DFT results

formula & symmetry & functional & mean distance from Cl to its 2 nearest neighbours [Å] & mean distance from Br to its 2 nearest neighbours [Å] \\
\hline
Rb$_2$Li$_4$Br$_5$Cl & C2 & HSE06 & 2.449 & 2.578 \\